Calculated properties

ferroelectric orthorhombic HfO2, C_{O}–C_{O} center, charge -1, spin 1/2, on the O site with 4 Hf at a mean 2.18 Å and the O site with 4 Hf at a mean 2.18 Å, about C1 symmetry, nucleus: Hf with 6 O at 2.05 to 2.42 Å and 1 C at 2.52 Å, 2.52 Å from the atom with the most spin by DD-PBE0 on HSE06 geometries (remark: hardly checked against measurements for such a metal; the electron may be partly the host's own; the orbital term is left out, and may be large; the isotropic part lacks core polarization) => isotropic ¹⁷⁷Hf hyperfine coupling a 50.6 MHz, axial ¹⁷⁷Hf hyperfine coupling b (A∥ = a + 2b) 6.32 MHz
HfSiO4 (I41/amd), Al_{Si}–N_{O} center, charge +1, spin 1/2, about C1 symmetry, nucleus: Hf with 8 O at 2.04 to 2.42 Å, 3.32 Å from the atom with the most spin by DD-PBE0 on HSE06 geometries (remark: this charge is never the stable one; the isotropic part lacks core polarization) => isotropic ¹⁷⁷Hf hyperfine coupling a 7.58 MHz, axial ¹⁷⁷Hf hyperfine coupling b (A∥ = a + 2b) 1.12 MHz
ordered Hf0.5Zr0.5O2 (Pc), Ga_{Hf}–Sc_{Hf} center, polar orthorhombic phase, Hf and Zr in alternate (001) planes, charge -1, spin 1/2, about C1 symmetry, nucleus: Hf with 7 O at 2.03 to 2.31 Å, 4.7 Å from the atom with the most spin by r²SCAN on HSE06 geometries (remark: this charge is never the stable one; the isotropic part lacks core polarization) => isotropic ¹⁷⁷Hf hyperfine coupling a 4.19 MHz, axial ¹⁷⁷Hf hyperfine coupling b (A∥ = a + 2b) 1.05 MHz
alpha-Al2O3, Hf_{Al}–Zr_{Al} center, charge -1, spin 1/2, about C1 symmetry, nucleus: Hf with 6 O at 2.06 to 2.21 Å, part of the defect, 2.56 Å from the atom with the most spin by PBEsol on HSE06 geometries (remark: hardly checked against measurements for such a metal; the orbital term is left out, and may be large; the isotropic part lacks core polarization) => isotropic ¹⁷⁷Hf hyperfine coupling a 9.60 MHz, axial ¹⁷⁷Hf hyperfine coupling b (A∥ = a + 2b) -8.46 MHz